Calculated properties

ωB97X-D3(BJ) gives gaseous Mo(iPr)Cl5 (name: pentachloro(isopropyl)molybdenum) a maximum Cl–Mo–Cl valence angle of 162 deg.
r2SCAN meta-GGA predicts that F at the asymmetric 52.2° grain boundary (3 -4 0)/(2 -11 10) (Σ75) in fcc Ir (lowest arrangement found, 3.61 solute atoms per nm²) (remark: the solute changed the boundary's structure) has a closest F-Ir approach of 2.01 Å, an average Bader charge of the fluorine solutes of -0.64 e and an average Voronoi volume per F solute atom of 14.9 Å3.